DFT results

formula	system	functional	remark	result
low-density a-InGaZnO4 (ρ = 5.53 g/cm³)	In atom (bonded to 5 O; 3.73 Å from the defect) at interstitial H (charge -1; as H on metal; nearest metals Zn at 1.7 Å, Zn at 1.7 Å, Ga at 3.3 Å, Zn at 3.5 Å and In at 3.7 Å)	r2SCAN meta-GGA	such values missed their lab check, which had only other elements; a learned potential made the glass; usually not the lowest form at this charge; the sign means little, as η is near 1	quadrupole coupling constant C_Q of ¹¹⁵In -157 MHz; asymmetry parameter of the nuclear quadrupole interaction 0.90
In2O3 in the amorphous phase	In atom (bonded to 5 O; 3.35 Å from the defect) at interstitial H (charge +1; as a hydroxyl; nearest metals In at 2.5 Å, In at 2.6 Å, In at 2.7 Å, In at 2.8 Å and In at 3.0 Å)	HSE06 on r2SCAN geometries	such values missed their lab check, which had only other elements; a learned potential made the glass	quadrupole coupling constant C_Q of ¹¹⁵In 318 MHz